First-principles data

| Formula | Case | Theory | Remark | Polar cation–anion off-centring along the film normal in cation layer 2 [Å] | Polar cation–anion off-centring along the film normal in cation layer 3 [Å] | Polar cation–anion off-centring along the film normal in cation layer 4 [Å] | Polar cation–anion off-centring along the film normal in cation layer 5 [Å] | Polar cation–anion off-centring along the film normal in cation layer 6 [Å] | Polar cation–anion off-centring along the film normal in cation layer 7 [Å] |
|---|---|---|---|---|---|---|---|---|---|
| TiN/o-Hf$_{0.5}$Zr$_{0.5}$O$_{2}$/TiN stack in short circuit ((001)-oriented Pca2_1 film, Ti-terminated (111) electrodes) | 8 cation planes thick, ordered alloy, rock-salt TiN strained to fit the film, abrupt single-domain model, polarization counted from cubic fluorite, polarized from bottom to top, with one added O atom between cation planes 7 and 8 from the bottom, one per 79 Å², neutral cell, planes counted from the interface that the polarization points away from | r2SCAN+rVV10 | not checked against measurements; the added atom left the layer that it was put in; the film became distorted at an interface | 0.26 | 0.27 | 0.27 | 0.28 | 0.28 | 0.17 |